DFT results

* diamond-cubic Ge [Fd-3m], Co on Ge's site, at the measured lattice, charge 0, spin 1/2, about C3v symmetry, nucleus: Ge with 1 Co at 2.38 Å and 3 Ge at 2.44 to 2.47 Å, 2.38 Å from the atom with the most spin, mean of 3 alike: DD-PBE0 on HSE06 geometries (remark: may be spin-contaminated; the isotropic part lacks core polarization) isotropic ⁷³Ge hyperfine coupling a 0.76 MHz, axial ⁷³Ge hyperfine coupling b (A∥ = a + 2b) 3.33 MHz